Simulation summary

Zr₅N₄ in P3̄m1, no. 164 by r2SCAN => magnetic moment per atom 0.00 μ_B/atom
BaInAs in P4/nmm, no. 129 by r2SCAN => atomic volume 35.3 Å3/atom
BiInS₂ in P2₁/m, no. 11 by HSE06 => calculated bandgap energy 0.20 eV
LiScSiO₄ in Pnma, no. 62 by r2SCAN+rVV10 => me* 3.47 m_0